| crystal | system | functional | remark | result |
|---|---|---|---|---|
| *CCOH → *CCO + *H over Ir(100) | - | harmonic transition-state theory on rev-vdW-DF2 | this method missed its lab check on barriers | log10 of the forward rate constant in s⁻¹ at 200 °C 3.6; log10 of the forward rate constant in s⁻¹ at 300 °C 5.3; log10 of the forward rate constant in s⁻¹ at 400 °C 6.5; log₁₀(k_−1/s⁻¹), reverse step, per site with θ = 1 for each reacting adsorbate, T = 300 °C -0.4 |
| elementary step H₂O* → OH* + H* on the Ru(0001) surface precovered by 1.9 chd nm⁻² | 1.59 nm² cell, chd: 1,3-cyclohexadiene | harmonic transition-state theory on optB88-vdW//rev-vdW-DF2 | the same calculation in rev-vdW-DF2 missed its lab check on clean surfaces' barriers | log10 of the forward rate constant in s⁻¹ at 200 °C 7.8; log10 of the forward rate constant in s⁻¹ at 300 °C 8.7; log10 of the forward rate constant in s⁻¹ at 400 °C 9.3; log₁₀(k_−1/s⁻¹), reverse step, per site with θ = 1 for each reacting adsorbate, T = 300 °C 3.4 |
| Al(CH₃)₃* + ZrBr₄* → Al(CH₃)₃Br* + ZrBr₃* on the Al-terminated (110) surface of D0₂₃ ZrAl₃ | - | harmonic transition-state theory on RPBE//rev-vdW-DF2 | close to its periodic image, so may depend on the cell's size | lg(kf/s⁻¹) at 200 °C, site-normalised, unit coverages -4.5; lg(kf/s⁻¹) at 300 °C, site-normalised, unit coverages -1.4; lg(kf/s⁻¹) at 400 °C, site-normalised, unit coverages 0.8; log₁₀(k_−1/s⁻¹), reverse step, per site with θ = 1 for each reacting adsorbate, T = 300 °C 1.1 |
| reaction Cu(P(CH3)3)(acac)* → Cu(acac)* + P(CH3)3* on Al-terminated θ-CuAl2(001) precovered with 5.5 C2H5 per nm² | 1.83 nm² cell, acac: acetylacetonate | harmonic transition-state theory on rev-vdW-DF2 | this method missed its lab check on clean surfaces' barriers; the surface itself rearranges; an adsorbed state may be short-lived; it may split as it lands; the layer rearranges into a higher form than its reference, and a lower one may exist; a lower path, on which other bonds change too, may exist; may be too fast, as any rise to the separated fragments isn't counted | log10 of the forward rate constant in s⁻¹ at 200 °C 1.7; log10 of the forward rate constant in s⁻¹ at 300 °C 3.0; log10 of the forward rate constant in s⁻¹ at 400 °C 3.8 |
| reaction Rh(acac)(cod)* → Rh(CH3C(O)CHC(CH2)O)(cod)* + H* on Rh(111) precovered with 23.5 B per nm² | 1.57 nm² cell, acac: acetylacetonate, cod: 1,5-cyclooctadiene | harmonic transition-state theory on rev-vdW-DF2 | this method missed its lab check on clean surfaces' barriers; the surface itself rearranges; an adsorbed state may be short-lived; the layer has a lower arrangement that the search missed; the search may have missed a lower arrangement of the layer; may be too fast, as any rise to the separated fragments isn't counted | log10 of the forward rate constant in s⁻¹ at 200 °C 0.9; log10 of the forward rate constant in s⁻¹ at 300 °C 2.8; log10 of the forward rate constant in s⁻¹ at 400 °C 4.2 |
| the reaction MoO2(acac)2* → MoO(acac)2* + O* on Mo(110) precovered with 4.6 H per nm² | 1.75 nm² cell, acac: acetylacetonate | harmonic transition-state theory on rev-vdW-DF2 | this method missed its lab check on clean surfaces' barriers; an adsorbed state may be short-lived; may be too fast, as any rise to the separated fragments isn't counted | log10 of the forward rate constant in s⁻¹ at 200 °C 10.4; log10 of the forward rate constant in s⁻¹ at 300 °C 10.8; log10 of the forward rate constant in s⁻¹ at 400 °C 11.2 |